First-principles data

* rhombohedral Y3Co7Ni2 (R-3m): DFT-PBEsol S-wave velocity of the polycrystalline material 2.490 km/s, θ_D^el 347.2 K
* Co5PbGe (P4/mmm): DFT-PBEsol S-wave velocity of the polycrystalline material 1.815 km/s, θ_D^el 260.3 K
* triclinic Cu2ZnBr2I2 (P1): DFT-r2SCAN S-wave velocity of the polycrystalline material 1.531 km/s, θ_D^el 166.8 K
* tetragonal FeIr8 (I4/mmm): DFT-r2SCAN S-wave velocity of the polycrystalline material 3.123 km/s, θ_D^el 428.2 K
* tetragonal MgIr2CoC (P4/mmm): DFT-r2SCAN S-wave velocity of the polycrystalline material 2.930 km/s, θ_D^el 417.1 K
* cubic Ir2ZnAl (Pm-3m): MACE-MPA-0 (machine-learned potential) S-wave velocity of the polycrystalline material 2.759 km/s, θ_D^el 383.0 K
* HfZr2CrC4 (P-1), P-1 order: MACE-MPA-0 (machine-learned potential) S-wave velocity of the polycrystalline material 4.140 km/s, θ_D^el 598.4 K
* rhombohedral LaNi2TaO6 (R3): DFT-PBEsol S-wave velocity of the polycrystalline material 2.636 km/s, θ_D^el 391.3 K